First-principles data

| formula | case | theory | cubic anharmonicity of the forces at classical thermal amplitudes as a percentage of the harmonic term | Γ_4ph as a percentage of Γ_total for heat-carrying phonons | coherence contribution to lattice thermal conductivity in percent |
|---|---|---|---|---|---|
| thortveitite-type In2Si2O7 | at a temperature of 300 K | DFT (r2SCAN) | 13 | 11 | 3 |